First-principles data

compound  symmetry  case  theory  remark  result
Sr-Y-Mg-Pt compound SrYMg$_4$Pt$_2$  #6  -  r2SCAN  -  DOS within ~0.4 eV of E$_F$ 0.526 states/eV per atom
La2AgGa10  C2/m  In substituting for Ga (site 1 of 4), 1 in 40  WC  -  DOS within ~0.4 eV of E$_F$ 0.312 states/eV per atom
Fe5Si3  P63/mcm  In substituting for Fe (15-fold site), 1 in 20  r2SCAN+rVV10  -  DOS within ~0.4 eV of E$_F$ 0.607 states/eV per atom; spin polarization near the Fermi level -54.71 %; maximum site-projected spin moment 2.327 μ_B
Sc$_3$SiC  #221  arsenic-on-silicon substitution (As$_{\mathrm{Si}}$), 1 out of 7  r2SCAN  -  DOS within ~0.4 eV of E$_F$ 0.454 states/eV per atom
Sc-Pt-Zn compound ScPt$_2$Zn  #139  neutral vacancy on the zinc sublattice (V$_{\mathrm{Zn}}$), calculated in a cell of 32 atoms  r2SCAN+rVV10  -  DOS within ~0.4 eV of E$_F$ 0.297 states/eV per atom
Ti-Ta-Mo compound Ti$_3$TaMo$_8$  #71  iron-on-molybdenum substitution (Fe$_{\mathrm{Mo}}$) (next to 4 Mo, 1 Ta and 3 Ti), 1 out of 24  PBEsol  -  DOS within ~0.4 eV of E$_F$ 0.697 states/eV per atom
NpPd2Si2  I4/mmm  -  LDA  not the ground state  DOS within ~0.4 eV of E$_F$ 1.757 states/eV per atom; spin polarization near the Fermi level 63.18 %; maximum site-projected spin moment 3.397 μ_B
ScRuPtSn  I-4m2  neutral Pt-on-Sn antisite, 32-atom cell  r2SCAN  -  DOS within ~0.4 eV of E$_F$ 0.364 states/eV per atom